| Formula | Space group | Case | Theory | Remark | Result |
|---|---|---|---|---|---|
| (010)-oriented AgMnO4 surface | P21/c | 4.2-Å-thick slab | r²SCAN | - | mean NN distance 1.713 Å; separation of the film's two opposite outermost atomic planes 3.341 Å; minimum nearest-neighbour distance 1.599 Å |
| CaPdNiP2 | - | (100) film, about 8 Å thick, with Sr for the outermost Ca | GGA-PBEsol | - | mean NN distance 2.402 Å; thickness d from the bottommost to the topmost atom 6.362 Å; separation between a replacement atom and the closest atom in the rest of the thin film 3.104 Å |
| (001)-oriented Cr4AlTe8 surface | F-43m | 11.1-Å-thick slab | r²SCAN | - | mean NN distance 2.655 Å; separation of the film's two opposite outermost atomic planes 8.830 Å; minimum nearest-neighbour distance 2.599 Å |
| (110)-oriented RuPtNi2 surface | P4/mmm | 11.2-Å-thick slab | r²SCAN | - | mean NN distance 2.512 Å; separation of the film's two opposite outermost atomic planes 9.457 Å; minimum nearest-neighbour distance 2.446 Å |
| (100)-oriented Zn2InAl2 surface | I4/mmm | 5.9-Å-thick slab | r²SCAN | - | mean NN distance 2.563 Å; separation of the film's two opposite outermost atomic planes 3.864 Å; minimum nearest-neighbour distance 2.340 Å |
| (110)-oriented ordered In0.5Ga0.5Sb surface | Pmc21 | 7.7-Å-thick slab | r²SCAN | - | mean NN distance 2.670 Å; separation of the film's two opposite outermost atomic planes 5.754 Å; minimum nearest-neighbour distance 2.582 Å |
| (110)-oriented Sr2SnO4 surface | Cmce | 7.8-Å-thick slab | HSE | - | mean NN distance 2.101 Å; separation of the film's two opposite outermost atomic planes 6.950 Å; minimum nearest-neighbour distance 1.940 Å |
| (010)-oriented BaAgF6 surface | C2/m | 7.7-Å-thick slab | r²SCAN | - | mean NN distance 2.071 Å; separation of the film's two opposite outermost atomic planes 6.533 Å; minimum nearest-neighbour distance 1.908 Å |
| (110)-oriented RuNi4Al5 surface | P4/mmm | 8.3-Å-thick slab | r²SCAN | - | mean NN distance 2.441 Å; separation of the film's two opposite outermost atomic planes 6.379 Å; minimum nearest-neighbour distance 2.366 Å |
| (110)-oriented Heusler Ni2MnSn surface | - | 6.3-Å-thick slab | GGA-PBEsol | - | mean NN distance 2.514 Å; separation of the film's two opposite outermost atomic planes 4.631 Å; minimum nearest-neighbour distance 2.453 Å |
| (10-10)-oriented Ba2TiMnSe6 surface | P-3m1 | 18.0-Å-thick slab | GGA-PBEsol | not the ground state | mean NN distance 2.636 Å; separation of the film's two opposite outermost atomic planes 16.07 Å; minimum nearest-neighbour distance 2.424 Å |
| Ta8Zn | - | film, in (110) orientation,, approximately 14 Å thick, with Zr on the outermost Ta sites | GGA-PBEsol | - | mean NN distance 2.796 Å; thickness d from the bottommost to the topmost atom 11.57 Å; separation between a replacement atom and the closest atom in the rest of the thin film 2.822 Å |